At the hybrid DFT (HSE06) level, La<sub>3</sub>FeSb (lanthanum iron antimonide) (P4mm) shows a mean atomic volume of 28.9 A^3/atom. At the DFT (r2SCAN) level, CdPb2HgS3Se (Pm) shows a conduction-band effective mass of 0.49 m_0. At the DFT (r2SCAN) level, MgHgTeSe (Cm) shows a minimum optical phonon frequency ω<sub>min</sub> at the Γ point (imaginary modes negative) of 20.86 1/cm. At the PET-OMAD-S (machine-learned potential) level, LaSc<sub>2</sub>Al<sub>3</sub>N<sub>6</sub> (lanthanum scandium aluminum nitride) (P3m1) shows a minimum optical phonon frequency ω<sub>min</sub> at the Γ point (imaginary modes negative) of 27.11 1/cm.